Sr2CaPbSe4 (space group No. 10), neutral missing Sr atom (site 2 of 2), 32-atom cell, μi = μi(pure element) | MACE-MPA-0 (machine-learned potential) | formation energy 4.68 eV